Ir(111), with a quarter layer of O in fcc hollows (2×2), intact adsorbed HCHO, coverage 0.98 per nm² by r2SCAN on r2SCAN+rVV10 geometries (remark: at best metastable, as a reacted form is lower) => work function after adsorption 5.50 eV
4H-carborundum, (Al_{Si} + P_{Si}) complex, lowest-energy structure taken separately for each charge by DD-r2SCAN (remark: not checked against measurements) => relaxation volume ΔV_rel of the 0 charge state 0.9 Å^3, slope of the defect formation energy versus biaxial strain in the (001) plane (tensile positive) for charge state 0 -32 meV/%, lowest slope of formation energy vs. tensile strain among defect orientations, uniaxial stress along [100], charge 0 -20 meV/%, strain derivative of the defect formation energy for uniaxial stress along [100] (tensile strain positive), charge state 0, maximum over defect orientations -9 meV/%
α-aluminum(III) oxide, Mn_{Al} center, Q = 0, S = 2, ~C1 by PBEsol on HSE06 geometries => N↑ − N↓ summed over all Al atoms 0.04 electrons, N↑ − N↓ summed over all Mn atoms 3.58 electrons, N↑ − N↓ summed over all O atoms 0.37 electrons
wz-ZnO with In and compensating vacancies on 8.33% and 4.17% of the cation lattice sites, respectively, unstressed, disorder represented by a single Zn42In4O48 quasirandom cell by GGA-PBEsol (remark: the same calculation in r2SCAN+rVV10 missed its lab check; the gap is narrow, which makes responses unsure) => ordinary component of the high-frequency dielectric tensor, E ⊥ c 5.41, extraordinary component of the high-frequency dielectric tensor, E ∥ c 5.38
GaAl3P4 (P-43m), Ce on Ga's site, an ordered alloy, with the pure elements as reservoirs by r2SCAN with HSE06 band edges (remark: not converged with the cell's size; not checked against measurements) => defect formation energy E^f for a mid-gap Fermi level 0.22 eV, favoured charge state with the Fermi energy at the middle of the band gap 0.00 e
O atom transfer from adsorbed HCO to the Si-terminated Mo5Si3(110) surface, leaving CH* by harmonic transition-state theory on r2SCAN+rVV10//rev-vdW-DF2 (remark: the same calculation in rev-vdW-DF2 missed its lab check on barriers) => log10 of the forward rate constant in s⁻¹ at 200 °C 6.6, log10 of the forward rate constant in s⁻¹ at 300 °C 7.8, log10 of the forward rate constant in s⁻¹ at 400 °C 8.6, log10 of the reverse rate constant in s⁻¹ at 300 °C, per site at unit coverages -6.3
amorphous Ga-Zn-O with Ga:Zn = 1:2, Zn atom (bonded to 4 O; 3.26 Å from the defect) at an O vacancy holding one H (charge +1; as H on metal; the missing O was bonded to 1 Ga and 2 Zn; nearest metals Ga at 1.8 Å, Zn at 1.9 Å, Zn at 2.4 Å, Zn at 3.3 Å and Zn at 3.4 Å) by r²SCAN (remark: such values missed their lab check; a learned potential made the glass) => zinc-67 quadrupolar coupling C_Q 15.8 MHz, electric field gradient asymmetry parameter 0.54
rutile germanium(IV) oxide (P4_2/mnm), substitutional vanadium impurity at the Ge site, charge 0, spin 1/2, about D2h symmetry, nucleus: O with 2 Ge at 1.88 Å and 1 V at 1.92 Å, 1.92 Å from the atom with the most spin, mean of 2 alike by HSE => Fermi contact hyperfine coupling a_iso of ¹⁷O 4.48 MHz, anisotropic part b of the ¹⁷O hyperfine interaction (A∥ = a_iso + 2b) 0.80 MHz, ¹⁷O quadrupole coupling constant 6.21 MHz, asymmetry parameter η 0.23, spin density integrated over the atom's Voronoi cell -0.013 electrons, s-projected spin magnetization within the atom's PAW sphere -0.001 electrons
an extra Mn atom in organosilicate glass (SiCOH) with two methyl groups to three Si, charge 0, mean over cells by r²SCAN (remark: the glass is a bond-switching model) => atoms-in-molecules charge of Mn at the migration TS 0.56 e, total magnetic moment at the transition state of migration 5 μB, nearest-neighbor distance of Mn at the transition state of migration 1.63 angstrom, strain energy of the glass at the transition state of migration 2.02 eV
HfZrO4 (Pc), La on Zr's site next to W on Hf's site, polar orthorhombic phase, Hf and Zr in alternate (001) planes, charge -1, spin 1, about C1 symmetry, nucleus: Zr with 7 O at 2.04 to 2.25 Å, 3.43 Å from the atom with the most spin by r2SCAN on HSE06 geometries => spin density integrated over the atom's Voronoi cell 0.007 electrons
elementary step CH3N(CH3)CHCH2* → N(CH3)2* + CH2CH* over (Ni,Si)-terminated NiSi(010) indexed with b < a < c by harmonic transition-state theory on r2SCAN+rVV10//rev-vdW-DF2 (remark: the same calculation in rev-vdW-DF2 missed its lab check on barriers) => log10 of the forward rate constant in s⁻¹ at 200 °C 5.3, log10 of the forward rate constant in s⁻¹ at 300 °C 6.8, log10 of the forward rate constant in s⁻¹ at 400 °C 7.9, log10 of the reverse rate constant in s⁻¹ at 300 °C, per site at unit coverages 1.1, reactive sticking coefficient at 300 °C (log10) 0.0
the reaction Ru(PhEt)(chd)* + O* → Ru(chd)* + cyclo[C(CH2CH3)CH(O)CHCHCHCH]* on Ru(10-15) precovered with 5.9 O per nm², 1.69 nm² cell, PhEt: ethylbenzene, chd: 1,3-cyclohexadiene by optB88-vdW//rev-vdW-DF2 (remark: the same calculation in rev-vdW-DF2 missed its lab check on clean surfaces' barriers; a bond is so stretched that an adsorbate may be little more than its pieces; the layer rearranges into a higher form than its reference, and a lower one may exist; the search may have missed a lower arrangement of the layer; the barrier may be too low, as DFT didn't follow the whole path; only an estimate, as no saddle converged) => activation barrier with respect to the separately adsorbed reactants 1.35 eV
Al(hfac)I adsorbed on Al/Cu-terminated θ-CuAl2(101), hfac: hexafluoroacetylacetonate by optB88-vdW//rev-vdW-DF2 (remark: the same calculation in rev-vdW-DF2 missed its lab check) => formation energy with respect to solid Al and gas-phase HI, H2O, CH4, HF and H2 4.56 eV
α-quartz silicon(IV) oxide (P3_221), (Al_{Si} + Sn_{Si}) complex, charge +1, spin 1, about C1 symmetry, nucleus: O with 1 Al at 1.81 Å and 1 Sn at 2.05 Å, with the most spin by r2SCAN on HSE06 geometries (remark: HSE06, which gave the structure, may spread the hole too far; in a test radical the isotropic part was over 25% off the all-electron value) => Fermi contact hyperfine coupling a_iso of ¹⁷O -43.8 MHz, anisotropic part b of the ¹⁷O hyperfine interaction (A∥ = a_iso + 2b) -57.5 MHz
β-gallium sesquioxide (C2/m), (N_{O} + H_{i}) complex, oxygen site having 3 gallium neighbours, mean distance 1.87 Å, excess of spin-up over spin-down worth 1 μB at charge +1 and 0 μB at charge 0, charge 0 relaxed to a metastable form by r2SCAN + one-dimensional multiphonon theory with HSE06 coupling (remark: one charge is never the lowest (negative U); the host also self-traps holes; such values missed their lab check badly, and real capture can be far faster) => direct multiphonon-emission cross section for valence-band hole capture at 300 K, q = 0 3.7e-17 cm²
clean W(110) surface, Cl atom (bonded to 3 W of the surface; one of 2 alike) of reacted SOCl2 (split into S (on W), O (on W) and 2 × Cl (on W)), θ = 0.88 nm⁻² by r2SCAN on r2SCAN+rVV10 geometries (remark: other products may be lower) => ground-state Bader charge of Cl -0.64 e, final-state Bader charge of Cl, including the core-hole charge -0.13 e, adsorbate Bader electron gain in the core-hole state (overstates charge transfer) 0.51
gaseous W(CO)5(PMe3), name: pentacarbonyl(trimethylphosphine)tungsten by ωB97M-V//ωB97X-D3(BJ) (remark: more diffuse functions might bind the anion more) => C 2p weight in the excess-electron MO of the relaxed anion 57 %, O 2p weight in the excess-electron MO of the relaxed anion 24 %, P 3s weight in the excess-electron MO of the relaxed anion 6 %, residual weight of the relaxed anion's extra-electron orbital after projecting out the occupied free-atom shells 9 %, root-mean-square orbital radius r_rms of the excess electron (relaxed anion) 3.0 angstrom
reaction [Sn(C2H4NO2)(OH)3(H2O)] + C2H5NO2 ⇌ [Sn(C2H4NO2)2(OH)2] + 2 H2O in aqueous solution, ligand, in any protonation state: glycinate by LC-ωPBE-D3(BJ)/SMD//B3LYP-D4 with no outer waters (remark: not checked against measurements, and ωB97M-V/SMD's mean absolute error on binding constants is 9.3 log units) => log K_eq at 25 °C 7.8
amorphous Ga-Zn-O with Ga:Zn = 1:1, O atom (bonded to 2 Ga and 1 Zn; 2.82 Å from the defect) at interstitial H (charge +1; as a hydroxyl; nearest metals Ga at 2.4 Å, Zn at 2.6 Å, Zn at 2.9 Å, Ga at 3.2 Å and Zn at 3.2 Å) by LAK on r2SCAN geometries (remark: such values missed their lab check; a learned potential made the glass; includes a lasting rearrangement of the glass) => ¹⁷O quadrupolar coupling constant C_Q 5.16 MHz
hexagonal tantalum(III) nitride (TaN) (P-62m), Rh_{Ta} center, most stable of the symmetry-inequivalent sites by optB86b-vdW on r2SCAN geometries (remark: not checked against measurements; may not be converged with the cell's size) => heat of solution of rhodium (references: bulk Rh and bulk Ta) 3.30 eV
wurtzite Al0.67Sc0.33N(0001) thin-film capacitor with its top and bottom W(110) electrodes shorted together, 8 cation planes thick, ordered alloy with zigzag chains of the rarer cation, bcc W strained to fit the film, abrupt single-domain model, with 1/3 N removed for each outermost cation at its top interface, polarized away from the top interface, at the interface that the polarization points toward by r2SCAN+rVV10 (remark: not checked against measurements) => areal density of contacts between scandium in the film and tungsten in the electrode 16.9 per nm², d_min(Sc_film–W_electrode) 2.80 angstrom, interatomic distance averaged over Sc(film)···W(electrode) contacts 3.48 angstrom
gaseous Sb(OH), name: hydroxoantimony by binary-encounter-Bethe (BEB) theory on G0W0 levels//ωB97X-D3(BJ) (remark: this method missed its lab check) => total electron ionization (EI) cross-section maximum 6.88 Å²
gaseous Si(CH3)3(N(C(CH3)(NCH3))(CH3)) by ωB97X-D3(BJ) => dipole moment μ 2.27 D
cubic copper (Cu) (Fm-3m), brittle cleavage along a (100) sheet of Be solutes occupying Cu lattice sites, beryllium sheet concentration 3.92/nm², equivalent to 1 in every 4 primitive planar cells, neutral supercell, split at an interlayer distance of 1.79 Å by RPBE on rescaled r2SCAN geometries (remark: not checked against measurements) => W_sep(with Be) − W_sep(pure) per Be atom for rigid cleavage 0.31 eV, ideal cleavage strength (rigid separation, estimated at the opening where the r2SCAN stress peaks) 19.0 GPa, peak traction change Δσ_max/σ_max,0 relative to the pure crystal (estimated at the r²SCAN peak opening) 4.4 %